First-principles data

HgCl (I4/mmm) by r2SCAN+rVV10 (remark: the highest of several in any direction) => LO phonon at Γ 275 cm⁻¹